We ran PBEsol on Y3AgAl3Ge2 [P31m] and found that its density of states within about 0.4 eV of the Fermi level is 0.415 states/eV per atom.

We ran HISS on a (11-20) slab of CuS2 [R-3m, no. 166] (12.7 Å thick film) and found that its density of states within about 0.2 eV of the Fermi level is 0.373 states/eV per atom.

When a (001) slab of PbTe2 [Pa-3, no. 205] (15.3 Å thick film) is calculated with PBEsol, the electron affinity is 3.8 eV.

When a (001) slab of YNiAl3 [Pnma, no. 62] (5.3 Å thick film) is calculated with PBEsol, the work function is 3.2 eV.

We ran rev-vdW-DF2 on an yttrium dopant on a calcium site (Y_Ca) in Ca2Pt3InAl4 [P-4m2, no. 115] (12.5% Y substitution) and found that its density of states within about 0.4 eV of the Fermi level is 0.479 states/eV per atom.

When a neutral niobium-site vacancy (V_Nb) (site 1 of 2) in Nb4ZnAlC2 [P-6m2, no. 187] (32-atom simulation cell) is calculated with HSEsol, the density of states within about 0.4 eV of the Fermi level is 0.324 states/eV per atom.

We ran PET-OMAD-S (machine-learned potential) on a neutral antimony-site vacancy (V_Sb) (site 3 of 6) in In2GaSb3 [P3m1, no. 156] (pure-element reservoirs, 36-atom supercell) and found that its defect formation energy is 2.5 eV.

We ran PBEsol on a (100) slab of Sr2OTe [Cmcm, no. 63] (10.6 Å thick film) and found that its surface energy is 0.7 J/m2.

When a (100) slab of HfCuSi2 [P4/nmm, no. 129] (9.1 Å thick film) is calculated with LDA, the work function is 4.7 eV.

When the (101) surface of Rb2TeO2F4 [I4/m] (15.3 Å film) is calculated with HSE06, the electron affinity is 2.1 eV.

When a neutral oxygen-site vacancy (V_O) (site 4 of 4) in Ba2SrTi3O9 [Cmm2, no. 35] (pure-element reservoirs, 30-atom supercell) is calculated with PBEsol, the defect formation energy is 5.4 eV.

We ran r2SCAN on a neutral rhodium-site vacancy (V_Rh) (site 1 of 2) in Rh4PtAl5 [P4/mmm, no. 123] (40-atom simulation cell) and found that its mean outward shift of the defect site's first shell of neighbours is -0.076 Å and its largest shift of a host atom is 0.123 Å.

When an indium dopant on an aluminum site (In_Al) in Ni2Cu3Al3 [P-62m, no. 189] (1 of 9 replaced) is calculated with BEEF-vdW, the density of states within about 0.4 eV of the Fermi level is 0.305 states/eV per atom.

We ran HSE06 on Ag3Rh3Co6Al4 [Cm, no. 8] (remark: doubtful: it includes the strain energy of another functional's geometry) and found that its energy of formation is -0.3 eV/atom.

We ran HSE06 on a (100) slab of Pt4Cu3Al [C2/m, no. 12] (7.9 Å thick film) and found that its calculated band gap is 0.0 eV.

We ran HSE06 on a (100) slab of RbSr2BiO5 [Immm, no. 71] (4.2 Å thick film) and found that its electron affinity is 2.1 eV.

When a (100) slab of BaAu2Ga2 [I4/mmm, no. 139] (4.5 Å thick film) is calculated with HSE06, the work function is 3.6 eV.

When a sheet of SnPtO4 is calculated with HSEsol, the electron affinity is 4.8 eV.

We ran HSE06 on a neutral germanium-site vacancy (V_Ge) (site 8 of 8) in Sn7SiGe8 [Cm, no. 8] (48-atom simulation cell) (remark: doubtful: a label or description may not fit the structure that was computed) and found that its density of states within about 0.4 eV of the Fermi level is 0.129 states/eV per atom.

As measured, SmTlTe2 (R-3m) has a = 4.52, c = 24.24 Å (α-NaFeO2 type) and a density of 7.08 g/cm³ (α-NaFeO2 type, X-ray density). When SmTlTe2 [R-3m, no. 166] is calculated with PBEsol, the lattice constant a is 4.483 Å, the lattice constant c is 23.47 Å, the density is 7.438 g/cm³, the mean distance to the nearest neighbour is 3.189 Å and the shortest distance between two atoms is 3.129 Å.

We ran PBEsol on a substitutional niobium impurity (Nb_Ge) (site 2 of 2) in ST12 Ge (1 of 24 replaced) and found that its substitution energy is 1.4 eV.

When neutral aluminum on the zinc site (Al_Zn) in ZnCrAlS4 [Imma, no. 74] (pure-element reservoirs, 28-atom supercell) is calculated with vdW-DF-cx (remark: doubtful: it includes the strain energy of another functional's geometry), the defect formation energy is -0.1 eV.

We ran r²SCAN+rVV10 on a neutral zinc-site vacancy (V_Zn) in RbKZnGe [Amm2, no. 38] (32-atom simulation cell) (remark: doubtful) and found that its net spin moment of the cell is 0.250 μB and its largest spin moment on one atom is 0.029 μB.

When Hg substituting for Cu in chalcopyrite CuInSe2 [I-42d] (1 in 8) is calculated with PBEsol, the substitution energy is 0.8 eV.